amorphous HfO2 with 6.7 OH per nm², reaction O-H* + Hf(NMe2)4 → O-Hf(NMe2)3* + HNMe2 (Hf(NMe2)4 = tetrakis(dimethylamido)hafnium) at a full inhibitor layer of 1-octanethiol (bound by OctSH + OH* → C8H17S* + H2O; 4.2 per nm²), 1.19 nm² cell / optB88-vdW//r²SCAN+rVV10 (remark: not checked against measurements; from a constrained structure, not a true saddle; one patch of a glass that a learned potential made) / transition-state energy (relative to the separated reactants): 4.55 eV / activation barrier (from the adsorbed state): 5.45 eV / shift of the transition-state energy by the inhibitor (inhibited less uninhibited surface, each at its best site): 6.56 eV
bare TiN(100) surface, reaction [C6H5N]H* + Ru(EtCp)(NC4H4) → [C6H5N]Ru(NC4H4)* + EtCpH (Ru(EtCp)(NC4H4) = (ethylcyclopentadienyl)(pyrrolyl)ruthenium) at a full inhibitor layer of aniline (bound by aniline → C6H6N* + ½ H2; 4.5 per nm²), less one molecule per cell,, A = 1.78 nm² per cell / r²SCAN+rVV10 (remark: not checked against measurements; from a constrained structure, not a true saddle) / transition-state energy (relative to the separated reactants): 2.65 eV / activation barrier (from the adsorbed state): 3.27 eV
pristine Ru(10-10), reaction MoO2Cl2 → MoOCl2* + O* at a full inhibitor layer of aniline (bound by aniline → C6H6N* + ½ H2; 3.3 per nm²), A = 0.92 nm² per cell / optB88-vdW//r²SCAN+rVV10 (remark: not checked against measurements; an unconfirmed saddle; its electronic state is in doubt; r2SCAN+rVV10's magnetism here may be an artefact; the inhibitors move aside, over an unknown barrier) / transition-state energy (relative to the separated reactants): -1.60 eV / shift of the transition-state energy by the inhibitor (inhibited less uninhibited surface, each at its best site): 2.04 eV
pristine Cu(111), reaction Si(NCO)4 → Si(NCO)3* + NCO* at a full inhibitor layer of butanethiol (bound by BuSH → C4H9S* + ½ H2; 6.1 per nm²), A = 1.48 nm² per cell / rev-vdW-DF2//r²SCAN+rVV10 (remark: not checked against measurements; from a constrained structure, not a true saddle; includes a rearrangement of the surface; the inhibitors move aside, over an unknown barrier) / transition-state energy (relative to the separated reactants): 5.63 eV / activation barrier (from the adsorbed state): 5.99 eV / shift of the transition-state energy by the inhibitor (inhibited less uninhibited surface, each at its best site): 5.04 eV